Simulation summary

compound, system, functional, remark, result
clean Mo(110) surface, "band of the symmetric C-H stretch of CH3 bonded to three Mo (one mode per cell) at the reacting site after the step NMe2* → NMe* + CH3* (earlier: NMe2 is adsorbed alone), supercell cross-section 1.1 nm²", r2SCAN+rVV10, not checked against measurements; the product may have lower forms, I_IR per cell (E ⊥ surface) 0.4 km/mol
"clean, adatom-reconstructed silicon(111)-2×2 surface", "band of the Si-B stretch of BH3 bonded to Si (one mode per cell) at the reacting site after the step B2H6(g) → BH3* + BH3(g) (at an adatom and the nearest rest atom (bare Si and bare Si)), supercell cross-section 1.5 nm²", GGA-PBEsol, "not checked against measurements; the product may have lower forms; rough, from few k-points", "infrared band strength per cell, summed over the two in-plane axes 3.8 km/mol"
"hydroxylated α-Al2O3(0001), with 15.3 bridging OH per nm²", "band of the Al-O stretch of OH bonded to two Al and Hf (one mode per cell) at the reacting site before the step O-H* + O-Hf(OH)3* → (O)2Hf(OH)2* + H2O (earlier: HfCl4 binds at O-H and loses Cl as HCl, then H2O replaces the grafted group's Cl with OH, releasing HCl (three times)), 1.4 nm² cell", GGA-PBEsol, "not checked against measurements; less sure, as it couples to atoms that were held; rough, from few k-points", "infrared band strength per cell, summed over the two in-plane axes 470 km/mol"
low-cristobalite SiO2(101) (single-silanol coverage: 4.9 nm⁻²), "band of the bend of OH bonded to Al (mixed with the motion of the slab's own bonds; the lower in wavenumber of 2 such; one mode per cell) at the reacting site before the step Al-O-H* + HfCl4 → Al-O-HfCl3* + HCl (earlier: AlMe3 monomer binds at O-H and loses Me as CH4, then H2O replaces the grafted group's Me with OH, releasing CH4 (twice)), supercell cross-section 1.6 nm²", rev-vdW-DF2, "not checked against measurements; less sure, as it couples to atoms that were held", I_IR per cell (E ⊥ surface) 0.8 km/mol